| formula | case | theory | remark | binding energy (positive if bound) relative to 2 free H atoms (charge 0 before and after) [eV] | binding energy (positive if bound) relative to 2 free H atoms (Fermi level at the VBM of Si) [eV] | binding energy (positive if bound) relative to 2 free H atoms (Fermi level at mid-gap of Si) [eV] | binding energy (positive if bound) relative to 2 free H atoms (Fermi level at the CBM of Si) [eV] |
|---|---|---|---|---|---|---|---|
| O vacancy with added 2 H near the interface of SiO2 on Si(001) (model 3) | 5.6 angstroms inside the SiO2 (amorphous) from interface 1 | HISS | one site in one model; includes a wider rearrangement of the stack; not checked against measurements | 6.17 | 6.13 | 6.17 | 6.17 |